Crystal	Space group	Theory	Average nearest-neighbor distance at the 4-coordinate Mg site [angstrom]
Mg5S4Se	Cm, no. 8	DFT (PBEsol)	2.471
Mg4Se3Te	Cm, no. 8	DFT (PBEsol)	2.627